Computed values

IrSbTe (Pmn2<sub>1</sub>, No. 31); r²SCAN; formation energy: -0.50 eV/atom